Calculated properties

amorphous In-Ga-Zn-O (In:Ga:Zn = 5:1:6), Ga atom (bonded to 4 O at 1.80 to 1.85 Å), quenched, defect-free, sample ID 7 / HSE06 on r²SCAN geometries (remark: such values missed their lab check; a learned potential made the glass) / ⁷¹Ga quadrupole coupling C_Q (eQV_zz/h) -9.3 MHz
encounter complex in the gas-phase protolytic reaction of Ta(CH3)2(NH2)Cl2 with NH3 yielding Ta(CH3)(NH2)2Cl2 and CH4, spin singlet / ωB97M-V//ωB97X-D3(BJ) (remark: not checked against measurements) / enthalpy at 298 K with respect to the infinitely separated reactants -67.3 kJ mol⁻¹
hexagonal GaN, scandium-manganese pair (Sc_Ga–Mn_Ga), +2 charge state, spin-1, near-Cs symmetry / DD-PBE0 on HSE06 geometries / spin population summed over all Ga atoms 0.10 electrons / spin population summed over all Mn atoms 2.05 electrons / spin population summed over all N atoms -0.15 electrons / spin population summed over all Sc atoms 0.01 electrons
amorphous Ga-Zn oxide (Ga:Zn = 1:5), O atom (bonded to 1 Ga and 2 Zn; 3.07 Å from the defect) at an O vacancy (charge +2; the missing O was bonded to 4 Zn; nearest metals Zn at 2.1 Å, Zn at 2.4 Å, Zn at 2.6 Å, Zn at 3.0 Å and Ga at 3.2 Å) / HSE06 on r²SCAN geometries (remark: such values missed their lab check; a learned potential made the glass; includes a lasting rearrangement of the glass) / electric quadrupole coupling constant C_Q of the O-17 nucleus 2.75 MHz
surface reaction CNH2_ads → CNH_ads + H_ads on single-crystal Pt(111) / harmonic transition-state theory on rev-vdW-DF2 (remark: this method missed its lab check on barriers) / 200 °C forward rate constant, log10(k/s⁻¹) -1.0 / 300 °C forward rate constant, log10(k/s⁻¹) 1.3 / 400 °C forward rate constant, log10(k/s⁻¹) 2.9 / common logarithm of the rate constant of the back reaction in s⁻¹ per site, at 300 °C and unit coverages 4.7
O diffusion along the coincidence interface of Cu(111) with Ta-terminated trigonal Ta2N(0001), near-coincidence 13:9 cell, rotated through 13.9°, Ta2N layer under -1.2% and -1.2% in-plane strain / RPBE (remark: the same calculation in r2SCAN missed its lab check; an idealized interface) / O_i migration barrier, [-101] direction 1.37 eV / O_i migration barrier, [1-21] direction 1.37 eV
the reaction SiH2Cl2* → SiHCl2* + H* on Si-terminated PtSi(011) (axes b < a < c) precovered with 17.7 Pt per nm², 1.58 nm² cell / RPBE//rev-vdW-DF2 (remark: an adsorbed state may be short-lived; it may split as it lands; the reactant is unbound in this method, so this means little) / activation energy from the adsorbed reactant 0.04 eV
HCHO* → CH2* + O* on Ru(0001) with 1.9 chd per nm², 1.59 nm² cell, chd: 1,3-cyclohexadiene / rev-vdW-DF2 / C–O distance in the transition state, breaking bond 1.82 Å / abs(ν_imag) at the TS, rigid slab 584 1/cm / transition-state net Bader charge of the adsorbate -0.91 e / ZPE difference between transition state and initial state -0.10 eV
P at an Ti site in a-Ti42Si8N50, mean across local environments, one per site / PBEsol on r²SCAN geometries (remark: not checked against measurements; a learned potential made the glass; some hops differ from the host atom's; other atoms move most in some hops; sites were chosen for an easy hop of the host's atom) / activation energy offset from titanium self-diffusion by vacancy hopping (migration energy difference minus vacancy binding energy) -0.65 eV
aqueous conversion of [WO2(C2HO4)(C2O4)(OH)]²⁻ (octahedral, singlet, ligand bound by 3 carboxyl O, protonated at carboxyl O) to [WO2(C2O4)2]²⁻ (octahedral, singlet, ligand bound by 4 carboxyl O), balanced by liquid water; ligand, in any protonation state: oxalate / ωB97M-V/SMD//B3LYP-D4 with 12 explicit outer waters and a learned potential's vibrations (remark: not checked against measurements; unsure by about 10 kJ/mol) / ΔG° at 25 °C 11.0 kJ mol⁻¹
beta-Ga2O3, nitrogen-carbon pair (N_O–C_O), charge +1, at a 3-fold site of O, C1 symmetry, local vibrational mode: the highest of 2, mainly a stretch of N-C / r²SCAN (remark: its lab check passed, but had no case like this) / wave number within the harmonic approximation 1467 1/cm / harmonic vibrational frequency with the defect's ¹⁴N replaced by ¹⁵N 1445 1/cm / ω_harm (¹²C → ¹³C at the defect's C) 1436 1/cm
cubic GaSb (F-43m, No. 216), tensile axis ∥ [211], all other σ_ij = 0 / r²SCAN / stored elastic energy at 1% elongation 0.8 meV/atom / stored elastic energy at 2.5% elongation 4.8 meV/atom / stored elastic energy at 5% elongation 18.9 meV/atom / stored elastic energy at 7.5% elongation 41.2 meV/atom / stored elastic energy at 10% elongation 70.2 meV/atom / stored elastic energy at 12.5% elongation 104.7 meV/atom
interstitial H near the interface of HfO2/SiO2 on Si(001) (model 2), 0.6 Å into the Si from interface 4, the lower (001) face of Si against SiO2, bonded to 1 O at charge +1, bonded to 1 Hf + 1 Si at charge -1, Fermi level at the VBM of Si, against H2 molecules / HSE (remark: one site in one model; its depth differs with its charge; not checked against measurements) / formation energy of the defect with charge q = +1 -0.29 eV / formation energy of the defect with charge q = -1 1.75 eV
cubic Mo (Im-3m, No. 229), antimony impurity atom on the (110) facet, unreconstructed vicinal (5 4 -1) surface, steps along [1-11], terrace width 11.5 Å, one Sb per 8.1 Å of step length, relative to Sb substituting for a surface-layer Mo atom at the terrace center / GGA-PBEsol (remark: not checked against measurements) / site energy for substitution of a step-edge Mo atom -0.49 eV / site energy of the solute adsorbed at the step, with a bulk reservoir for the extra molybdenum atom -0.34 eV / terrace adatom site energy E_site (bulk reference for the extra host Mo atom) 0.30 eV
orthorhombic MgZnO2 (Pmc2_1, No. 26), platinum at the magnesium position, chemically ordered alloy / r²SCAN with HSE06 band edges (remark: spin-orbit coupling matters here, and is left out; less sure for a partly filled d or f shell; the host's gap may be too narrow) / (+1/+2) thermodynamic transition level above the valence band edge 1.32 eV / (+1/+2) thermodynamic transition level below the conduction band edge 2.54 eV / (0/+1) thermodynamic transition level above the valence band edge 2.14 eV / (0/+1) thermodynamic transition level below the conduction band edge 1.73 eV / (-1/0) thermodynamic transition level above the valence band edge 2.92 eV / (-1/0) thermodynamic transition level below the conduction band edge 0.95 eV
Ir(acac)(cod)(g) + H2O2(g) → Ir(OOH)(cod)(g) + Hacac(g), Hacac: acetylacetone (enol), acac: acetylacetonate, cod: 1,5-cyclooctadiene / transition-state theory with Eckart tunneling on PBE0-D3(BJ)//ωB97X-D3(BJ) (remark: the same calculation in ωB97M-V missed its lab check on rates; in ωB97M-V at 300 °C it's limited by the products' separation, so only an upper bound; a species has a lower, rearranged form; a species is a high-lying singlet, not what would really form) / common logarithm of the high-pressure limiting rate coefficient in cm³ molecule⁻¹ s⁻¹ at 100 °C -23.1 / common logarithm of the high-pressure limiting rate coefficient in cm³ molecule⁻¹ s⁻¹ at 200 °C -19.9 / common logarithm of the high-pressure limiting rate coefficient in cm³ molecule⁻¹ s⁻¹ at 300 °C -18.4 / common logarithm of the high-pressure limiting rate coefficient in cm³ molecule⁻¹ s⁻¹ at 400 °C -17.7